Calculated properties

We ran transition-state theory on rev-vdW-DF2//r2SCAN+rVV10 on the reaction RuO4 → RuO3* + O* at a full inhibitor layer of CF3COOH (bound by CF3COOH → C2O2F3* + ½ H2; 5.6 per nm²) on bare TiN(100) (1.78 nm² cell, gas at 10 Pa) (remark: not checked against measurements; from a constrained structure, not a true saddle; its electronic state is in doubt; other bonds change too; the inhibitors move aside, over an unknown barrier; the product can fall back, so it assumes a further step that takes 1 s; the top may be a constrained point on the way into the layer; with estimated vibrations) and found that its log₁₀ of the net reaction rate per surface site (s⁻¹) at 150 °C, side reactions ignored is -29.1, its log₁₀ of the net reaction rate per surface site (s⁻¹) at 250 °C, side reactions ignored is -23.7 and its log₁₀ of the net reaction rate per surface site (s⁻¹) at 350 °C, side reactions ignored is -21.4.
We ran transition-state theory on rev-vdW-DF2//r2SCAN+rVV10 on the reaction [C4H10O3P]H* + HfCl4 → [C4H10O3P]HfCl3* + HCl at a full inhibitor layer of butylphosphonic acid (bound by BuPO3H2 + OH* → PC4H10O3* + H2O; 3.4 per nm²) on a-TiO2 (4.1 OH/nm²) (10 Pa gas pressure, 1.46 nm² cell) (remark: not checked against measurements; an unconfirmed saddle; one patch of a glass that a learned potential made; with estimated vibrations) and found that its log₁₀ of the net reaction rate per surface site (s⁻¹) at 150 °C, side reactions ignored is 2.8, its log₁₀ of the net reaction rate per surface site (s⁻¹) at 250 °C, side reactions ignored is 3.9 and its log₁₀ of the net reaction rate per surface site (s⁻¹) at 350 °C, side reactions ignored is 3.6.
We ran transition-state theory on HSE06-D3(BJ)//r2SCAN+rVV10 on the reaction O-H* + HfCl4 → O-HfCl3* + HCl at a full inhibitor layer of methanesulfonic acid (bound by MeSO3H + OH* → CH3SO3* + H2O; 4.2 per nm²), less one molecule per cell, on a-HfO2 (6.7 OH/nm²) (10 Pa gas pressure, 1.19 nm² cell) (remark: not checked against measurements; one patch of a glass that a learned potential made; the reference layer relaxed to a lower form; with estimated vibrations) and found that its log₁₀ of the net reaction rate per surface site (s⁻¹) at 150 °C, side reactions ignored is 3.5, its log₁₀ of the net reaction rate per surface site (s⁻¹) at 250 °C, side reactions ignored is 3.9 and its log₁₀ of the net reaction rate per surface site (s⁻¹) at 350 °C, side reactions ignored is 3.5.
When the reaction tBuCOOH → O2CtBu* + H* (by O-H scission; tBuCOOH = pivalic acid) on bare Cu(111) (0.88 nm² cell, gas at 10 Pa) is calculated with transition-state theory on r2SCAN+rVV10 (remark: this method missed its lab check on sticking probabilities; assumes that the H is carried off), the log₁₀ of the net reaction rate per surface site (s⁻¹) at 150 °C, side reactions ignored is 3.8, the log₁₀ of the net reaction rate per surface site (s⁻¹) at 250 °C, side reactions ignored is 3.1, the log₁₀ of the net reaction rate per surface site (s⁻¹) at 350 °C, side reactions ignored is 2.7 and the log₁₀ of the net reaction rate per surface site (s⁻¹) at 450 °C, side reactions ignored is 2.4.
We ran transition-state theory on rev-vdW-DF2//r2SCAN+rVV10 on the reaction MoO2Cl2 → MoOCl2* + O* at a full inhibitor layer of acetylacetone (enol) (bound by Hacac → C5H7O2* + ½ H2; 2.7 per nm²) on clean W(110) (10 Pa gas pressure, 1.48 nm² cell) (remark: not checked against measurements; from a constrained structure, not a true saddle; the rate leaves out the wait in a deeper state, so may be far too fast; the top may be a constrained point on the way into the layer; with estimated vibrations) and found that its log₁₀ of the net reaction rate per surface site (s⁻¹) at 250 °C, side reactions ignored is -1.7, its log₁₀ of the net reaction rate per surface site (s⁻¹) at 400 °C, side reactions ignored is -1.4 and its log₁₀ of the net reaction rate per surface site (s⁻¹) at 550 °C, side reactions ignored is -1.2.
When the reaction Mo(CO)6 → Mo(CO)5* + CO* at a full inhibitor layer of (dimethylamino)trimethylsilane (bound by SiMe3(NMe2) → SiC5H14N* + ½ H2; 2.0 per nm²), less one molecule per cell, on clean Mo(110) (10 Pa gas pressure, 1.54 nm² cell) is calculated with transition-state theory on r2SCAN+rVV10 (remark: not checked against measurements; from a constrained structure, not a true saddle; the product can fall back, so it assumes a further step that takes 1 s; with estimated vibrations), the log₁₀ of the net reaction rate per surface site (s⁻¹) at 150 °C, side reactions ignored is 4.0, the log₁₀ of the net reaction rate per surface site (s⁻¹) at 250 °C, side reactions ignored is 3.8 and the log₁₀ of the net reaction rate per surface site (s⁻¹) at 350 °C, side reactions ignored is 3.5.
When the reaction [C7H17NO2Si]H* + MoO2Cl2 → [C7H17NO2Si]MoO2Cl* + HCl at a full inhibitor layer of (3-aminopropyl)triethoxysilane (bound by APTES + H* → SiC7H18NO2* + C2H6O; 1.4 per nm²), less one molecule per cell, on a-SiO2 (4.1 OH/nm²) (10 Pa gas pressure, 1.45 nm² cell) is calculated with transition-state theory on r2SCAN+rVV10 (remark: not checked against measurements; one patch of a glass that a learned potential made; the slab has a lower form; with estimated vibrations), the log₁₀ of the net reaction rate per surface site (s⁻¹) at 250 °C, side reactions ignored is -1.1, the log₁₀ of the net reaction rate per surface site (s⁻¹) at 400 °C, side reactions ignored is -0.9 and the log₁₀ of the net reaction rate per surface site (s⁻¹) at 550 °C, side reactions ignored is -0.7.
We ran transition-state theory on rev-vdW-DF2//r2SCAN+rVV10 on the reaction Ru(chd)(CO)3 → C9H7O3Ru* + H* (by C-H scission; Ru(chd)(CO)3 = tricarbonyl(1,3-cyclohexadiene)ruthenium) at a full inhibitor layer of ethanol (bound by EtOH → C2H5O* + ½ H2; 5.7 per nm²), less one molecule per cell, on clean Ru(0001) (10 Pa gas pressure, 1.57 nm² cell) (remark: not checked against measurements; an unconfirmed saddle; assumes that the H is carried off; the inhibitors move aside, over an unknown barrier; with estimated vibrations) and found that its log₁₀ of the net reaction rate per surface site (s⁻¹) at 150 °C, side reactions ignored is -9.7, its log₁₀ of the net reaction rate per surface site (s⁻¹) at 250 °C, side reactions ignored is -8.6 and its log₁₀ of the net reaction rate per surface site (s⁻¹) at 350 °C, side reactions ignored is -7.9.
When the reaction BuCCH → C6H9* + H* (by C-H scission; BuCCH = 1-hexyne) on a-Al2O3 (7.2 OH/nm²) (10 Pa gas pressure, 1.11 nm² cell) is calculated with transition-state theory on HSE06-D3(BJ)//r2SCAN+rVV10 (remark: r2SCAN+rVV10 missed its lab check on sticking probabilities; a lower path may exist; includes a surface proton's move; one patch of a glass that a learned potential made; the product can fall back, so it assumes a further step that takes 1 s; the slab has a lower form; with estimated vibrations), the log₁₀ of the net reaction rate per surface site (s⁻¹) at 150 °C, side reactions ignored is -14.0, the log₁₀ of the net reaction rate per surface site (s⁻¹) at 250 °C, side reactions ignored is -14.2, the log₁₀ of the net reaction rate per surface site (s⁻¹) at 350 °C, side reactions ignored is -14.4 and the log₁₀ of the net reaction rate per surface site (s⁻¹) at 450 °C, side reactions ignored is -14.5.
When the reaction Ge2H6 → Ge2H5* + H* (with the H going to the surface's N, opening one of the surface's Si-N bonds) on a-Si3N4 surface bearing 4.3 NH2 groups and 4.3 NH groups per nm² (10 Pa gas pressure, 1.16 nm² cell) is calculated with transition-state theory on optB88-vdW//r2SCAN+rVV10 (remark: r2SCAN+rVV10 missed its lab check on sticking probabilities; its edge-sharing tetrahedra may be unusually reactive; one patch of a glass that a learned potential made; the product can fall back, so it assumes a further step that takes 1 s; the slab has a lower form; with estimated vibrations), the log₁₀ of the net reaction rate per surface site (s⁻¹) at 150 °C, side reactions ignored is -10.1, the log₁₀ of the net reaction rate per surface site (s⁻¹) at 250 °C, side reactions ignored is -10.5, the log₁₀ of the net reaction rate per surface site (s⁻¹) at 350 °C, side reactions ignored is -10.8 and the log₁₀ of the net reaction rate per surface site (s⁻¹) at 450 °C, side reactions ignored is -11.0.
When the reaction Si-H* + MoOCl4 → Si-Cl* + MoHOCl3 on 4H-SiC(0001), with one H on each top Si atom (0.98 nm² cell, gas at 10 Pa) is calculated with transition-state theory on HSE06-D3(BJ)//r2SCAN+rVV10 (remark: r2SCAN+rVV10 missed its lab check on sticking probabilities; an electron probably moves on adsorption; on the hexagonally stacked one of this polytype's two terraces; with estimated vibrations), the log₁₀ of the net reaction rate per surface site (s⁻¹) at 150 °C, side reactions ignored is -14.5, the log₁₀ of the net reaction rate per surface site (s⁻¹) at 250 °C, side reactions ignored is -11.8, the log₁₀ of the net reaction rate per surface site (s⁻¹) at 350 °C, side reactions ignored is -10.0 and the log₁₀ of the net reaction rate per surface site (s⁻¹) at 450 °C, side reactions ignored is -8.6.